formula, system, theory, remark, result
reconstructed a-SiO₂ surface with F, "one impact of a neutral 25 eV Xe atom, normal impact, in-plane distance from the aim point 0.56 Å for F (depth 1.4 Å) and 0.92 Å for Si (depth 2.3 Å), sample at 0 K, depths referenced to the topmost host atom, negative outward", r2SCAN molecular dynamics, "the slab is thin for this impact; one trajectory, not a mean; a learned potential made the glass", projectile depth position (t = 85 fs) 1.59 Å; projectile depth position (t = 191.8 fs) 2.70 Å; projectile depth position (t = 317.8 fs) 1.62 Å; projectile depth position (t = 473.8 fs) -0.70 Å; projectile depth position (t = 590.8 fs) -2.57 Å
"Si(100)-(2×1), with one Cl on each dimer atom, after 3.4 exchanges per nm² of Cl for F", "one impact of a neutral 25 eV Ar atom, incident along the normal, aimed at a point 0.1 Å from the highest Si atom, on a line that passes 0.58 Å from F 1.5 Å above the top and 0.10 Å from Si at the top, slab at 0 K, depths below the host's highest atom, negative above it", r2SCAN molecular dynamics, "one trajectory, not a mean", projectile depth position (t = 1.2 fs) -4.70 Å; projectile depth position (t = 7.1 fs) -4.05 Å; projectile depth position (t = 13.1 fs) -3.40 Å; projectile depth position (t = 19.7 fs) -2.77 Å; projectile depth position (t = 21.3 fs) -2.65 Å; projectile depth position (t = 30.3 fs) -2.16 Å
bare Mo(110) slab, "one impact of a neutral 50 eV Ar atom, normal impact, aim point at in-plane distances of 1.56 and 1.68 Å from two outermost-layer Mo atoms, sample at 0 K, depths referenced to the topmost host atom, negative outward", r2SCAN molecular dynamics, "one trajectory, not a mean", projectile depth position (t = 0.8 fs) -3.92 Å; projectile depth position (t = 5 fs) -3.27 Å; projectile depth position (t = 9.2 fs) -2.62 Å; projectile depth position (t = 13.4 fs) -1.97 Å; projectile depth position (t = 17.7 fs) -1.32 Å; projectile depth position (t = 22.4 fs) -0.68 Å
substrate-free single-layer h-BN, "one impact of a neutral 25 eV Ne atom, perpendicular incidence, target point 0.1 Å from the highest B, line 0.10 Å from the top B atom and 1.38 Å from the top N atom, substrate at 0 K, depth zero at the host's highest atom and negative above it", r2SCAN molecular dynamics, "one trajectory, not a mean", projectile depth position (t = 49.7 fs) -1.72 Å
bare Cu(111) slab, "one impact of a neutral 50 eV Ar atom, polar angle of incidence 55°, impact parameters of 1.26 Å and 0.38 Å with respect to two first-layer Cu atoms, surface temperature 0 K, depth counted downward from the top host atom", r2SCAN molecular dynamics, "one trajectory, not a mean", projectile depth position (t = 0.8 fs) -3.83 Å; projectile depth position (t = 5 fs) -3.46 Å; projectile depth position (t = 9.2 fs) -3.09 Å; projectile depth position (t = 13.4 fs) -2.71 Å; projectile depth position (t = 17.6 fs) -2.34 Å; projectile depth position (t = 21.8 fs) -1.98 Å
"fluorinated monoclinic HfO2(-111), with 18.3 F per nm²", "one impact of a neutral 25 eV Ar atom, incident at 55° from the normal, on a line that passes 1.61 Å from F 1.2 Å above the top and 1.79 Å from F 0.3 Å above the top, slab at 0 K, depths below the host's highest atom, negative above it", r2SCAN molecular dynamics, "one trajectory, not a mean", projectile depth position (t = 36.9 fs) -1.83 Å; projectile depth position (t = 43.4 fs) -1.55 Å; projectile depth position (t = 53.5 fs) -1.28 Å; projectile depth position (t = 83.9 fs) -1.51 Å; projectile depth position (t = 113.8 fs) -2.57 Å; projectile depth position (t = 137.8 fs) -3.82 Å
"β-Si₃N₄ (0001) with 6.0 NH₂ and 6.0 NH per square nanometre, in which 4.0 NH₂ per square nanometre have been exchanged for F", "one impact of a neutral 25 eV Ar atom, incident normal to the surface, aimed at a point 0.1 Å from the highest Si atom, on a line 0.54 Å from H 0.8 Å above the top and 0.95 Å from N at the top, slab at 0 K, depths below the host's highest atom, with negative values above it", r2SCAN molecular dynamics, "one trajectory, not a mean", projectile depth position (t = 1.2 fs) -3.75 Å; projectile depth position (t = 7.1 fs) -3.10 Å; projectile depth position (t = 13 fs) -2.45 Å; projectile depth position (t = 19.1 fs) -1.82 Å; projectile depth position (t = 26.2 fs) -1.18 Å; projectile depth position (t = 34.8 fs) -0.58 Å